crystal & system & theory & remark & final-state energy, EFS, with the bare neutral site and H₂ in the gas phase as the energy zero [eV] \\
\hline
a regular Si-O bond near the interface of SiO2 on the polar faces of Al0.25Ga0.75N & 1.4 Å into the amorphous SiO2 from interface 2, the N face, (000-1), of Al0.25Ga0.75N against SiO2, total charge 0, reaction: Si-O + H2 → Si-H + H-O & DFT-HSE06 & one path at one site in one model; the bonds that change differ from those named; the products have a lower arrangement; not checked against measurements & 1.70 \\